First-principles data

## hexagonal MnCoSi, using the MnCoGe cell parameters
SCAN results
computed band gap Eg: 0.00 eV

## HgCdSeTe (#25), -4.5% biaxial strain in (010), no Poisson relaxation
HSE results
computed band gap Eg: 0.64 eV

## WMoSe3Te (#156), -0.75% uniaxial deformation along [1-100]
GW (G0W0 from LDA) results
remark: doubtful
computed band gap Eg: 0.63 eV

## spinel ZnGa2O4 (#227)
GGA-PBE results
computed band gap Eg: 2.57 eV

## HfSn3O8 (#65), -1.5% biaxial strain in (001), no Poisson relaxation
HSE06@PBE results
computed band gap Eg: 3.62 eV

## forsterite (Mg2SiO4) (Pnma), at 5 GPa
HSE06@PBE results
computed band gap Eg: 6.98 eV
measured: Mg2SiO4 (forsterite, olivine, Pnma) at ambient pressure: band gap 8.8 eV (approximate)

## NaCl-type ThC
r²SCAN results
computed band gap Eg: 0.00 eV
measured: band gap 0 eV (a metal, no gap)

## anatase-type SnO2
LDA (VWN) results
computed band gap Eg: 1.43 eV
measured: SnO2 (P42/mnm): band gap 3.64 eV